[ωB97M-V//ωB97X-D3(BJ)] gas-phase reaction Al(CH3CH(CH3)O)(CH3)2 + SiCl(OSiH3)3 → Al(CH3CH(CH3)O)(CH3)Cl + Si(CH3)(OSiH3)3, second reactant: a molecular model of a chloride; surface modeled: silica (remark: not checked against measurements; another of the model's groups binds in the highest saddle, which may lie too low): activation enthalpy at 298 K (from separated reactants, singlet path) = 38.7 kJ/mol
[PBE0-D3(BJ)//ωB97X-D3(BJ)] the gas-phase oxidative addition IrCp + CH3OH → IrH(CH3O)Cp (remark: the same calculation in ωB97M-V missed its lab check on activation energies; strong spin-orbit coupling is left out): activation enthalpy at 298 K (from separated reactants, triplet path) = -52.6 kJ/mol